Simulation summary

| Formula | Case | Theory | Remark | Activation free energy at 25 °C (largest rise from the reactants or any earlier minimum) [kJ/mol] |
|---|---|---|---|---|
| the aqueous cleavage of the Si-N bond of Si(NHSiH3)2F-NHSiH3 (a cluster model of silicon nitride) by acetic acid | 3 further explicit waters, etchant at 1 mol/L, an alternative to the lowest path found, associative path | LC-ωPBE-D3(BJ)/SMD//B3LYP-D4 | this method missed its lab check; ωB97M-V's Si-N barriers are far below those from measured etch rates | 57.2 |